DFT results

Sc-Al compound ScAl (Pm-3m), bismuth replacing scandium, rich limits set by the pure elements or spontaneous vacancies, ignoring other compounds
functional: PBEsol on r2SCAN geometries
remark: not checked against measurements; may not be converged with the cell's size
defect formation energy of dissolved Bi, Sc-rich chemical potentials, bulk Bi reference: 2.15 eV
defect formation energy of dissolved Bi, Al-rich chemical potentials, bulk Bi reference: 1.21 eV

Ni atom dissolved interstitially in amorphous MgSiO3, charge +3, Fermi level at mid-gap, mean over cells' lowest sites
functional: PBEsol on r2SCAN geometries
remark: not checked against measurements; a learned potential made the glass; charge or spin leaves the guest in some cells; an electronic state is unsure; the glass settled further in some cells; this method may prefer other sites
solution energy relative to bulk Ni: 5.31 eV
solution energy referenced to the isolated Ni atom: -0.15 eV

NiSi2 (Fm-3m), Re on Si's site
functional: r2SCAN
remark: not checked against measurements
solution energy of Re relative to bulk Re and bulk Si: 1.23 eV

Nb (Im-3m), Ca on Nb's site
functional: r2SCAN
remark: not checked against measurements
solution energy of Ca relative to bulk Ca: 2.67 eV

tungsten silicide (I4/mmm), germanium replacing silicon, rich limits set by the pure elements or spontaneous vacancies, ignoring other compounds
functional: RPBE on r2SCAN geometries
remark: not checked against measurements; may not be converged with the cell's size
defect formation energy of dissolved Ge, W-rich chemical potentials, bulk Ge reference: 0.33 eV
defect formation energy of dissolved Ge, Si-rich chemical potentials, bulk Ge reference: 0.79 eV

Be atom dissolved interstitially in amorphous Ru70Ta30, relaxed from the largest voids, mean over sites
functional: PBEsol on r2SCAN geometries
remark: not checked against measurements; a learned potential made the glass
solution energy relative to bulk Be: -0.52 eV

single interstitial Ir atom in a-SiOCN:H with 11% H, charge 0, mean over cells' lowest sites
functional: HSE06 on r2SCAN geometries
remark: not checked against measurements; the glass is a bond-switching model
solution energy referenced to the isolated Ir atom: -3.85 eV

Nb4N3 (I4/mmm), Li on Nb's site, the lowest of the inequivalent sites
functional: RPBE on r2SCAN geometries
remark: not checked against measurements
solution energy of Li relative to bulk Li and bulk Nb: 0.00 eV

divanadium nitride (P-31m), manganese replacing vanadium
functional: RPBE on r2SCAN geometries
remark: not checked against measurements
solution energy of Mn relative to bulk Mn and bulk V: 1.16 eV

tantalum aluminum carbide Ta2AlC (P63/mmc), beryllium replacing aluminum
functional: PBEsol on r2SCAN geometries
remark: not checked against measurements
solution energy of Be relative to bulk Be and bulk Al: 1.08 eV

MoP (P-6m2), interstitial W
functional: r2SCAN
remark: not checked against measurements; it pushes an atom of Mo off its site
solution energy of W relative to bulk W: 8.09 eV

amorphous GeO2, one H2O molecule, at one cell's lowest site, centred 1.74 Å from the nearest atom of the undisturbed glass, closest contact H to O 1.75 Å
functional: PBE0-D3(BJ) on r2SCAN+rVV10 geometries
remark: not checked against measurements; a learned potential made the glass
gas insertion energy E_ins (w.r.t. the free gas, negative for binding): -0.52 eV

titanium diboride (P6/mmm), indium replacing boron, rich limits set by the pure elements or spontaneous vacancies, ignoring other compounds
functional: PBEsol on r2SCAN geometries
remark: not checked against measurements; may not be converged with the cell's size
defect formation energy of dissolved In, Ti-rich chemical potentials, bulk In reference: 6.88 eV
defect formation energy of dissolved In, B-rich chemical potentials, bulk In reference: 8.58 eV

extra Ir atom in ordinary-density amorphous SiO2 built by bond switching, charge +3, Fermi level at mid-gap, mean over cells' lowest sites
functional: r2SCAN+rVV10 on r2SCAN geometries
remark: not checked against measurements; the glass is a bond-switching model
solution energy relative to bulk Ir: 11.75 eV
solution energy referenced to the isolated Ir atom: 4.17 eV

RuAl (Pm-3m), Sb on Ru's site
functional: optB86b-vdW on r2SCAN geometries
remark: not checked against measurements; may not be converged with the cell's size
solution energy of Sb relative to bulk Sb and bulk Ru: 1.60 eV

cobalt monosilicide (P213), I trapped at a vacancy of Co, I next to 6 Co and 7 Si, one Si atom moved from its own site to a site of Co, including the vacancy's formation, I taken from I2 gas, removed Co referred to the pure element
functional: RPBE on rescaled r2SCAN geometries
remark: not checked against measurements
energy of solution ΔE_sol (ZPE not included): 9.24 eV
heat of solution with the ZPE correction calculated in r2SCAN: 9.27 eV

ruthenium monosilicide (Pm-3m), gold replacing ruthenium
functional: optB86b-vdW on r2SCAN geometries
remark: not checked against measurements; may not be converged with the cell's size
solution energy of Au relative to bulk Au and bulk Ru: 3.47 eV

RhAl (Pm-3m), Si on Al's site, rich limits set by the pure elements or spontaneous vacancies, ignoring other compounds
functional: r2SCAN
remark: not checked against measurements
defect formation energy of dissolved Si, Rh-rich chemical potentials, bulk Si reference: -1.00 eV
defect formation energy of dissolved Si, Al-rich chemical potentials, bulk Si reference: 0.78 eV

an extra Ni atom in hydrogenated amorphous silicon, with 10% H, charge -1, Fermi level at mid-gap, mean over cells' lowest sites
functional: HSE06 on r2SCAN geometries
remark: not checked against measurements; a learned potential made the glass; an electronic state is unsure; the glass settled further in some cells
solution energy referenced to the isolated Ni atom: -3.36 eV

amorphous GeS2, one Xe atom, at one cell's lowest site, centred 3.81 Å from the nearest atom of the undisturbed glass, closest contact Xe to S 3.88 Å
functional: PBE0-D3(BJ) on r2SCAN+rVV10 geometries
remark: not checked against measurements; a learned potential made the glass
gas insertion energy E_ins (w.r.t. the free gas, negative for binding): -0.45 eV

an extra Rh atom in amorphous SiBCN with 8% H, charge +1, Fermi level at mid-gap, mean over cells' lowest sites
functional: DD-PBE0 on r2SCAN geometries
remark: not checked against measurements; the glass is a bond-switching model; the guest binds to a flaw of the glass in some cells; charge or spin leaves the guest in some cells; the glass settled further in some cells
solution energy referenced to the isolated Rh atom: -4.79 eV

Au atom dissolved interstitially in amorphous InGaZnO4, charge +1, Fermi level at mid-gap, mean over cells' lowest sites
functional: DD-PBE0 on r2SCAN geometries
remark: not checked against measurements; a learned potential made the glass
solution energy referenced to the isolated Au atom: -2.50 eV

niobium(III) nitride (P-6m2), zinc interstitial
functional: r2SCAN
remark: not checked against measurements
solution energy of Zn relative to bulk Zn: 8.24 eV

W atom dissolved interstitially in amorphous Si4O5N2, charge +3, Fermi level at mid-gap, mean over cells' lowest sites
functional: r2SCAN
remark: not checked against measurements; a learned potential made the glass
solution energy relative to bulk W: 8.33 eV
solution energy referenced to the isolated W atom: 0.40 eV